Simulation summary

| formula | space group | system | method | remark | electron effective mass [m_e] |
|---|---|---|---|---|---|
| ScInAl2N4 | Pm | - | DFT-LDA | - | 0.27 |
| HfZrSn4S8Se4 | Cm | - | PBE+D3(BJ) | doubtful | 0.51 |
| ScGa2AlO6 | R3, no. 146 | - | DFT (PBE) | - | 0.35 |
| ordered GeS0.5Se0.5 | P2_1/m, no. 11 | two-dimensional structure, 1-layer slab | GLLB-SC | - | 0.29 |
| TiGe2O6 | C2, no. 5 | - | LAK | - | 1.06 |
| KNa2N9 | C2/m, no. 12 | - | DFT (PBEsol) | - | 1.22 |
| Sc2InGa2N5 | Imm2, no. 44 | - | DFT (PBEsol) | - | 0.35 |
| Cd3Ga2SnO8 | Cm | - | DFT (PBE) | - | 0.13 |
| Cs2MgZnF6 | Fm-3m | - | PBEsol+U | - | 0.46 |
| Pb3SSeTe | I4mm, no. 107 | - | DFT (PBE) | - | 0.43 |
| Ag3CrO4Br | P4/nmm, no. 129 | - | DFT-LDA | - | 1.71 |
| Mg2ZnCd2O5 | Cm | - | DFT (PBEsol) | - | 0.19 |
| LuScY2O6 | Cm, no. 8 | - | DFT (r2SCAN) | - | 1.65 |
| TiBr2Cl2 | P2 | - | PBE+D3(BJ) | doubtful | 2.83 |
| Bi3SbTe6 | Pm | sheet, 1 layer | rev-vdW-DF2 | - | 0.09 |
| Cs2Ag2I3Cl3 | Fmm2, no. 42 | - | DFT-LDA | doubtful: the gap is so narrow that the bands may be inverted | 0.25 |
| ordered Cs0.75Rb1.25O | Cm, no. 8 | - | DFT-LDA | - | 0.31 |
| SrCaMg2O8 | P-1 | - | DFT (r2SCAN) | doubtful | 1.72 |
| Mo4TeSeS6 | - | two-dimensional structure | GFN1-xTB (tight binding) | - | 0.58 |
| Bi2InSbTe6 | Cm, no. 8 | - | DFT-LDA | doubtful: the gap is so narrow that the bands may be inverted | 0.18 |
| CaMgRb2F6 | Fm-3m, no. 225 | - | LAK | - | 0.48 |
| TiSn2S6 | C2/m, no. 12 | - | AM05 | doubtful: the gap is so narrow that the bands may be inverted | 1.25 |
| In9AlGa2Se12 | P31m, no. 157 | - | rev-vdW-DF2 | - | 0.08 |
| Mg3Al2S6 | Pnnm, no. 58 | - | DFT (PBE) | - | 0.26 |
| Al2GaB3N3P3 | P31m, no. 157 | - | revPBE | - | 0.28 |
| Li2AgSb | Cmcm, no. 63 | - | DFT (PBE) | doubtful: the gap is so narrow that the bands may be inverted | 0.20 |
| Sc3InO6 | Pc, no. 7 | - | DFT (r2SCAN) | - | 0.61 |
| GeCSi4 | P-1, no. 2 | - | DFT (PBEsol) | - | 0.27 |
| Al2AsSb | P3m1 | - | DFT (PBE) | doubtful: the gap is so narrow that the bands may be inverted | 0.09 |
| c-BAs | - | - | DFT-LDA | - | 0.29 |
| W3S4Se2 | Cm, no. 8 | two-dimensional structure, 2-layer | DFT-LDA | - | 0.64 |
| GaAlAsSb | Cm, no. 8 | - | DFT (PBEsol) | - | 0.04 |